Al–CH3CH(CH2)CH3 bond scission in Al(CH3CH(CH2)CH3)(Me-amd)* yielding Al(Me-amd)* + CH3CH(CH2)CH3* on RhAl(110) with Al/Rh termination, Me-amd: N,N'-dimethylacetamidinate; r²SCAN+rVV10//rev-vdW-DF2 (remark: the same calculation in rev-vdW-DF2 missed its lab check); barrier height from the adsorbed reactant to the transition state 0.55 eV
surface decomposition of CH3CCH* to CH2CCH* + H* on the Si termination of NiSi2(111); r²SCAN+rVV10//rev-vdW-DF2 (remark: the same calculation in rev-vdW-DF2 missed its lab check); barrier height from the adsorbed reactant to the transition state 1.06 eV; TS energy vs. gas-phase reactant -0.95 eV
the reaction MoO2(C2H5)F* → MoO2F* + C2H5* on Mo(110); optB88-vdW//rev-vdW-DF2 (remark: the same calculation in rev-vdW-DF2 missed its lab check); barrier height from the adsorbed reactant to the transition state 0.36 eV
reaction TiCpNCl* → TiCpN* + Cl* on N/Ti-terminated TiN(100); rev-vdW-DF2 (remark: this method missed its lab check); barrier height from the adsorbed reactant to the transition state 1.19 eV